formula, space group, case, functional, remark, result
Bi2CuNaO2S2, P-4m2, -, r²SCAN+D3(BJ), doubtful: two programs disagree under rev-vdW-DF2, average electron effective mass 0.35 m₀
Al5Ga3N8, C222, -1.5% uniaxial strain along [100], PET-MAD-S 1.6 (machine-learned potential), -, strain energy 2.978 meV atom⁻¹; uniaxial stress σ (positive in tension) -7.437 GPa
Ga2Al3P2As3, Cm, -, DFT (PBEsol), doubtful, average electron effective mass 0.33 m₀
PdCs2F3I, Amm2, -, HSE06 hybrid DFT, -, volume per atom 27.8 Å³ per atom
Sn4Se5S3, Pm, -, optB86b-vdW, doubtful, average electron effective mass 0.51 m₀
In3PAsSb, Pm, uniaxial strain ε = -1.2% along [100], SOGGA, doubtful, optical extinction coefficient at a wavelength of 589 nm 1.540
Al11InO17, P63/mmc, -, PET-OMat-S (machine-learned potential), -, volume per atom 11.0 Å³ per atom
NiMoTiSi3, Amm2, -, DFT (PBEsol), -, cell parameter a 3.407 angstrom; lattice constant b 3.617 angstrom; c-axis lattice parameter 13.05 angstrom; mass density 5.924 g/cm3; ⟨d_NN⟩ 2.432 angstrom
InLa2Te, Cmcm, -, DFT (PBEsol), -, theoretical band gap 0.00 eV
MnFe2PtPd2, P4mm, -, DFT (PBEsol), -, N(E) within ~0.4 eV of E_F 0.835 states/eV per atom; largest single-site spin moment (m_max) 3.612 μB
AgAuMn, I4mm, -, DFT-LDA, doubtful: it includes the strain energy of another functional's geometry, formation energy from the elements 0.16 eV atom⁻¹
Sc4As2SbSe, P2/m, "biaxially strained by +3.6% in the (001) plane, cell otherwise fixed", PET-OMat-S (machine-learned potential), -, strain energy 28.91 meV atom⁻¹; half-trace of the in-plane stress tensor (compression negative) 5.519 GPa
Pb8Te3SeH8, C2/m, -, N12, -, N(E) within ~0.4 eV of E_F 0.169 states/eV per atom
AgIn3Sb3, I4mm, at 6 GPa, BEEF-vdW, -, volume per atom 24.1 Å³ per atom
NaSnBr3, P1, Cm order with 14% unlike pairs, B1WC, -, theoretical band gap 3.59 eV
Al6NiRh3, Amm2, at 8 gigapascals, r2SCAN meta-GGA, -, maximum first-shell bond length around rhodium 3.041 angstrom; ΔV/V_0 -4.102 %
Pt5Rh, P4/mmm, "biaxial ε_∥ = +1.5%, (001) plane", r2SCAN meta-GGA, -, volume per atom 15.2 Å³ per atom
Al3Co2, P-3m1, -, PBEsol+SOC, -, N(E) within ~0.2 eV of E_F 0.788 states/eV per atom
Au7Mn5, C2/m, -, DFT (PBEsol), -, total magnetic moment per atom 1.67 μB per atom
HfO2 (hafnium oxide), Pa-3, at the lattice parameters of PtO2, MS2, -, hole effective mass m_h* harmonically averaged over directions 0.921 m₀; median photon energy hν for optical transitions 9.449 eV
SrBaHf2O6, P4/mmm, -, MS2, -, theoretical band gap 3.90 eV
C18H8N4Se2, C2/m, at 1 GPa, r²SCAN+D3(BJ), -, cell parameter a 10.85 angstrom; lattice constant b 18.04 angstrom; c-axis lattice parameter 3.251 angstrom; mass density 2.311 g/cm3; ⟨d_NN⟩ 1.256 angstrom; mean distance between the Se site and its first-shell neighbors 1.881 angstrom
hcp Fe, P63/mmc, -, DFT (PBEsol), -, N(E) within ~0.2 eV of E_F 1.186 states/eV per atom; avg. Fermi velocity v_F 3.676 10⁵ m/s
C6H14N4O6, P21/c, "+4.5% biaxial strain in the (100) plane, other dimensions held", DFT-LDA, doubtful, hole effective mass m_h* harmonically averaged over directions 8.026 m₀